Calculated properties

When AgPtY2 (Amm2) is calculated with r²SCAN+SOC, the formation energy from the elements is -0.8 eV/atom.

When Sr2OPo (P4/nmm) is calculated with HSE06, the formation energy from the elements is -2.2 eV/atom.

We ran r2SCAN on IrAgZn4Si2 (P-6m2) and found that its formation energy from the elements is 0.0 eV/atom.

We ran r2SCAN on Mg3SrS4 (P4/mmm) and found that its formation energy from the elements is -1.7 eV/atom.